Calculated properties

crystal	case	method	remark	energy relative to the bulk rutile (P42/mnm) phase and free HCl at 0 K [meV per cation]
a free-standing (101) film of 6 cation layers cut from rutile (P42/mnm) TiO2	2×1 cell, with 2 HCl taken up on each face per 50 Å² cell	r2SCAN+rVV10	not checked against measurements; these methods wrongly put other TiO2 phases below rutile	91.7